DFT results

compound, space group, case, functional, remark, solution energy referenced to the solute's elemental chemical potential [eV]
tetragonal YC2, I4/mmm, dilute solid solution of aluminum, r2SCAN, it replaces C; with a chemical potential of 0.0 eV for the replaced atom, 2.05